Simulation summary

Calculations on the (100) surface of tetragonal WRh3 (I4/mmm, tetragonal) (film 5.7 angstroms in thickness) with HSE06 yield a DOS near EF (about ±0.2 eV) of 0.678 states/eV per atom.
Calculations on monoclinic NiPS (P21/c, monoclinic) with r2SCAN+rVV10 yield a ΔHf of -0.48 eV/atom.
Calculations on HfTiZr2Co2Si4 (C222) with PBEsol+SOC yield a net magnetization of 0.20 μ_B/atom.
With HSE06, we obtain for tetragonal Sr4CaZn (P4/mmm, tetragonal) a DOS near EF (about ±0.4 eV) of 0.922 states/eV per atom.